Simulation summary

r2SCAN gives tetragonal NiPd3Cu12 [P4/mmm] an interband contribution to ε2 at 3 eV of 9.3 and an interband contribution to ε2 at 5 eV of 5.7.

r2SCAN gives tetragonal Y6Sc2Zn [P42/mnm] an Y 4d PDOS per atom integrated over occupied states of 2.2, a DOS-weighted average of E − EF over occupied Y 4d states of -1.00 eV, a Sc 3d PDOS per atom integrated over occupied states of 1.7, a DOS-weighted average of E − EF over occupied Sc 3d states of -0.78 eV, a Zn 3d PDOS per atom integrated over occupied states of 9.9 and a DOS-weighted average of E − EF over occupied Zn 3d states of -6.98 eV.

r2SCAN+U shifted to the HSE06 gap gives monoclinic Ca3Cr2Si4O14 [C2/c] a direct absorption edge (α = 1 μm⁻¹) of 5.53 eV, a calculated absorption onset relative to the band gap of 1.20 eV, a direct absorption edge (α = 10 μm⁻¹) of 5.95 eV, a direct contribution to the absorption coefficient at 589 nm of 0.00 per μm and a maximum theoretical PV efficiency for a 0.5-micrometer-thick absorber (direct absorption only) of 0.0 %.

r2SCAN gives trigonal Co3Si2 [P-3m1] an average volume per atom of 11 Å³/atom.

r2SCAN predicts that rhombohedral Nb2VMo2 [R-3m] has an average volume per atom of 16 Å³/atom.

r2SCAN predicts that tetragonal La2Ni4ZnP3 [P-4m2] has a ⟨q_Bader⟩(La) of 1.53 e, a ⟨q_Bader⟩(Ni) of -0.14 e, a ⟨q_Bader⟩(Zn) of 0.13 e and a ⟨q_Bader⟩(P) of -0.88 e.

r2SCAN+U gives tetragonal half-doped LSMO (SrLaMn2O6) [I-42m] an electronic DOS at the Fermi energy of 0.11 per eV per atom.

r2SCAN gives cubic uranium beryllide (UBe13) [Fm-3c] an electric field gradient Vzz at U of 0.00 ×10²¹ V/m².

r2SCAN predicts that rhombohedral ScFe6Ge4 [R-3m] has a largest local spin moment inside an integration sphere of 2.71 Bohr magnetons and a min E(other magnetic orders) − min E(altermagnetic orders) of -312 meV per magnetic atom.

r2SCAN predicts that pyrochlore Tm2Ru2O7 has a bulk modulus B0 of 218 GPa.

r2SCAN gives orthorhombic LaSc2Zr [Pmmm] a position of the reflectivity dip of 450 nm and a reflectance at the dip minimum of 55 %.

r2SCAN predicts that Au3Zn [Cmce] has a real permittivity ε′ at 633 nm of -16 and an imaginary relative permittivity (2nk) at 633 nm of 8.0.

r2SCAN gives monoclinic Mo2Rh2Pt [C2/c] a CIELAB lightness L* of 84, an a* coordinate in CIELAB color space of 0.00, a CIELAB b* of 0.00 and a C* of 0.00.

r2SCAN gives tetragonal Zr2TiInO [P4/mmm] a ΔHf of -1.3 eV/atom.

r2SCAN gives tetragonal PrCu2Ge2 [I4/mmm] a ΔHf of -0.6 eV/atom.

r2SCAN+rVV10 predicts that orthorhombic C4H6N2OS [P212121] has an electron m* (∥ a) of 2.7 m0, an electron effective mass along [010] of 6.2 m0 and an electron effective mass along the c axis of 13 m0.

r2SCAN predicts that tetragonal SrCuAlSi2 [I-4m2] has a R(450 nm) of 54 %, a R(550 nm) of 48 %, a R(633 nm) of 44 % and a R(650 nm) of 44 %.

r2SCAN predicts that HfTiPd [I4mm] has a worst-axis resistivity scaling figure of merit ρ0 × λ of 14.0 ×10⁻¹⁶ Ω m².

r2SCAN gives monoclinic La2IrSi [P21/m] a bare conduction-electron plasma energy Ep of 2.60 eV, a smallest principal value of unscreened ħω_p of 1.96 eV, a lowest plasmon frequency of 12.41 eV, a solar absorptance of an opaque sample of 49 %, a T_lum (film thickness 10 nm) of 27 % and a hyperbolic bandwidth of 0.00 eV.

HSE06 gives monoclinic C6H14F4HfN2O2 [C2/c] a calculated smallest direct gap of 6.17 eV, a calculated fundamental gap including spin–orbit effects of 6.17 eV and a calculated lowest direct bandgap including spin-orbit interaction of 6.17 eV.

r2SCAN gives orthorhombic V12Pt3As [Pmmm] an orbital-resolved DOS at EF for V 3d (eV⁻¹ per V atom) of 1.38, an orbital-resolved DOS at EF for Pt 5d (eV⁻¹ per Pt atom) of 0.48, an orbital-resolved DOS at EF for As 4s (eV⁻¹ per As atom) of 0.016 and an orbital-resolved DOS at EF for As 4p (eV⁻¹ per As atom) of 0.11.

r2SCAN gives tetragonal LaMgCoAl2 [P4/mmm] an average volume per atom of 20 Å³/atom.

r2SCAN gives monoclinic PdAg [C2/m] an absorption cross section per unit volume of a small sphere in water from 400 to 700 nm of 20 μm²/μm³ and an absorption cross section per unit volume of a small sphere in water from 700 to 1350 nm of 5.6 μm²/μm³.

r2SCAN+rVV10 gives La6SbAs3P2 [C2/m] a worst-axis resistivity scaling figure of merit ρ0 × λ of 628 ×10⁻¹⁶ Ω m².

r2SCAN predicts that tetragonal V4WMo5 [P4/mmm] has a density of states at the Fermi level with spin-orbit coupling of 0.55 per eV per atom.

r2SCAN gives trigonal BaPtPuO6 [P-31c] an average Bader volume per Ba atom of 26.4 Å3, an average Bader volume per Pt atom of 12.6 Å3, an average Bader volume per Pu atom of 14.1 Å3 and an average Bader volume per O atom of 15.4 Å3.

r2SCAN+rVV10 predicts that monoclinic AuSb4 [P21/c] has an average interband dielectric loss factor ε″ over the 800–2500 nm band of 36.

r2SCAN shifted to the HSE06 gap predicts that monoclinic SmTb2YN4 [P2/m] has a long-wavelength refractive index of 3.20, an ion-clamped dielectric constant of 10.3, a 589 nm refractive index of 2.86, a Δn (long-wavelength limit) of 0.011, a birefringence at 589 nm of 0.002 and a direct absorption edge (α = 1 μm⁻¹) of 1.00 eV.

r2SCAN+U predicts that rhombohedral Ni2Fe3Nb(PO4)6 [R3] has an average Bader volume per Ni atom of 10.4 Å3, an average Bader volume per Fe atom of 7.5 Å3, an average Bader volume per Nb atom of 8.9 Å3, an average Bader volume per P atom of 2.8 Å3 and an average Bader volume per O atom of 15.1 Å3.

r2SCAN predicts that tetragonal Co14RhIr [P4/mmm] has an average volume per atom of 11 Å³/atom.

r2SCAN gives orthorhombic SrPdPtAl5 [Imm2] a plasma energy of 4.87 eV, a √⟨v_F²⟩ of 7.67 ×10⁵ m/s, a product of resistivity and mean free path of 17.4 ×10⁻¹⁶ Ω m², a ħω_p,min of 4.32 eV, a largest principal value of ωp of 5.53 eV and a ρλ along the most favorable axis of 14.0 ×10⁻¹⁶ Ω m².

r2SCAN gives YMg4Ga2 [P42/mnm] a single-crystal elastic constant C11 of 66.6 GPa, a single-crystal elastic constant C12 of 43.5 GPa, a single-crystal elastic constant C13 of 45.9 GPa, a single-crystal elastic constant C33 of 90.4 GPa, a single-crystal elastic constant C44 of 43.7 GPa and a single-crystal elastic constant C66 of 33.4 GPa.